Simulation summary

| Formula | Method | Remark | Result |
|---|---|---|---|
| orthorhombic MoO3(100) covered by monoclinic In6S7(001) | r²SCAN+rVV10 | - | work of separation W_sep 0.286 J/m^2; minimum atom–atom distance between film and substrate 2.33 angstrom; dipole-induced potential shift at the interface -1.23 eV |
| cubic BeS(110) covered by cubic AlP(110) | r²SCAN+rVV10 | - | work of separation W_sep 0.335 J/m^2; minimum atom–atom distance between film and substrate 2.18 angstrom; dipole-induced potential shift at the interface 0.355 eV |
| cubic SiC2N4(111) covered by hexagonal MoS2(0001) | r²SCAN+rVV10 | - | work of separation W_sep 0.0561 J/m^2; minimum atom–atom distance between film and substrate 2.30 angstrom; dipole-induced potential shift at the interface -0.743 eV |
| rhombohedral NaLuS2(10-14) covered by Ruddlesden-Popper Ba2ZrS4(001) | r²SCAN+rVV10 | - | work of separation W_sep 0.555 J/m^2; minimum atom–atom distance between film and substrate 2.66 angstrom; dipole-induced potential shift at the interface -0.838 eV |
| Fm-3m NaF(100) on I-42d AgGaS2(110) | r²SCAN+rVV10 | - | work of separation W_sep 0.276 J/m^2; minimum atom–atom distance between film and substrate 1.89 angstrom; dipole-induced potential shift at the interface -1.65 eV |
| trigonal La2O3(0001) covered by antifluorite Ir2P(111) | r²SCAN+rVV10 | this method failed a lab check: work of separation | work of separation W_sep 1.49 J/m^2 |
| rhombohedral RbHoS2(0001) covered by trigonal La2O3(0001) | r²SCAN+rVV10 | - | work of separation W_sep 0.259 J/m^2; minimum atom–atom distance between film and substrate 3.20 angstrom; dipole-induced potential shift at the interface 0.658 eV |
| P63/mmc Ti(10-10) on Fm-3m LiI(100) | r²SCAN+rVV10 | this method failed a lab check: work of separation | work of separation W_sep 0.929 J/m^2 |